Calculated properties

Formula & Space group & System & Functional & Calculated E$_{gap}$ [eV] \\
\hline
CoPbF$_{6}$ & R-3, rhombohedral & - & PBEsol & 0.0 \\
TlTeO$_{3}$F & P2$_{1}$/m, monoclinic & - & HSE06 & 2.6 \\
Li$_{2}$Mg$_{2}$TlGaO$_{6}$ & C2, monoclinic & biaxial ε$_{∥}$ = +1.5%, (001) plane & LDA & 1.6 \\
Hg2SeS & P1 & - & evGW0@PBEsol & 1.9 \\